Simulation summary

LaAuAs2 (Fmm2)
functional: r2SCAN meta-GGA
mean atomic volume: 22.6 Å³ per atom

La₂NBr₂F (Ibam, #72), gap: G0W0, wavelength: 589, thickness: 500
functional: r2SCAN meta-GGA
calculated Kane energy EP of the lowest direct interband transition: 0.00 eV

FeB-type LaCu
functional: r²SCAN+rVV10
calculated density: 6.98 g/cm^3
E_compound − E_competing phases: -7 meV/atom
E_coh: 4.33 eV atom⁻¹
density of states at the Fermi level: 0.61 per eV per atom

ordered Mg₀.₁₂₅Zn₀.₈₇₅SnAs₂ (I-4, #82), (106) slab
functional: r2SCAN meta-GGA
surface energy per unit area: 0.74 J m⁻²

MgB₂O₄ (Pbcn, #60)
functional: HSE06 hybrid DFT
calculated minimum direct energy gap: 7.34 eV

BaCu2Ga (R-3m), (0001) surface
functional: r2SCAN meta-GGA
WF: 1.99 eV

Na₂Lu₂B₂TeO₁₀ (P2₁/c, #14)
functional: r²SCAN+rVV10
compression modulus: 117 GPa

Zr₂TiC₂ (C2/m, #12), sulfur at an interstitial site
functional: r2SCAN meta-GGA
ΔM_tot of the cell on adding one S atom: 0.00 μ_B

La₂WN₃ (Immm, #71)
functional: r2SCAN meta-GGA
modulus of rigidity: 83 GPa
Young modulus: 211 GPa

Ga₂Te₃ (Imm2, #44)
functional: HSE06 hybrid DFT
calculated band gap Eg: 0.95 eV
measured: Ga2Te3 (sphalerite, F-43m): band gap 1.35 eV (298 K)

Tl₂LaCl₅ (Pnma, #62)
functional: r²SCAN+U ΔSCF, scaled to measurement
estimated lowest 4f→5d absorption energy of Ce³⁺: 3.75 eV

RbBaPS₄ (Pnma, #62)
functional: r2SCAN meta-GGA
ΔEf: -1.41 eV atom⁻¹

AuIn (Pnma, #62), (210) slab
functional: RPBE
surface energy per unit area: 0.32 J m⁻²

Pr₂Co₂Al (Immm, #71), (112) slab, non-spin-polarized
functional: DFT (PBEsol)
surface energy per unit area: 1.17 J m⁻²

dolomite-type MgSn(BO₃)₂
functional: HSE06 hybrid DFT
total magnetic moment per atom: 0.00 μB/atom

BaSb₂O₆ (P-31m, #162)
functional: r2SCAN meta-GGA
equilibrium crystal shape (ECS) elongation: 1
Wulff shape flatness: 1.29
mean surface energy of the equilibrium morphology: 0.88 J m⁻²
E_f of a 5 nm nanoparticle: -1.961 eV atom⁻¹
equilibrium crystal shape (ECS) sphericity Ψ: 0.92